First-principles data

rhombohedral LiHF₂ (R3̄m, No. 166) by SevenNet-0 (machine-learned potential) → bulk elastic modulus 40 GPa
tetragonal Fe₂SnSi (P4/mmm, No. 123) by PBEsol (remark: doubtful) → bulk elastic modulus 194 GPa
hexagonal LiI (P6₃/mmc, No. 194) by r²SCAN+D3(BJ) → bulk elastic modulus 23 GPa; vs measured: LiI (rocksalt, Fm-3m): bulk modulus 17.1 GPa (293 K)
tetragonal MgSc₂Ni (P4/mmm, No. 123) by r2SCAN → bulk elastic modulus 66 GPa
cubic Mg₃CuN (Pm3̄m, No. 221) by r2SCAN → bulk elastic modulus 83 GPa
rhombohedral Nb₂AuAl₃ (R3̄m, No. 166) by HSE06 → bulk elastic modulus 167 GPa
hexagonal TaSiSe₂ (P6₃/mmc, No. 194) by HSE06 → bulk elastic modulus 73 GPa
tetragonal Hf₄Fe₃Co (P4/mmm, No. 123) by MACE-MPA-0 (machine-learned potential) → bulk elastic modulus 144 GPa
orthorhombic Ni₂Ag₂Sn₃ (Amm2, No. 38) by PBEsol → bulk elastic modulus 90 GPa
rhombohedral CuAg₃Al₃ (R3m, No. 160) by PET-OMat-S (machine-learned potential) → bulk elastic modulus 93 GPa
cubic Hf₃Sn (Pm3̄n, No. 223) by PET-MAD-S 1.6 (machine-learned potential) → bulk elastic modulus 103 GPa
monoclinic CaPdGe (P2₁/c, No. 14) by r2SCAN → bulk elastic modulus 64 GPa
Y4SeO2 (R-3m) by r2SCAN → bulk elastic modulus 92 GPa
trigonal SnW₃Se₅Te₃ (P3m1, No. 156) by rVV10 → bulk elastic modulus 37 GPa
TaMoSSe3 (P-3m1), at 8 GPa by r²SCAN+D3(BJ) → bulk elastic modulus 101 GPa
orthorhombic MgLi₂SiS₄ (Aem2, No. 39) by PET-MAD-S 1.6 (machine-learned potential) → bulk elastic modulus 36 GPa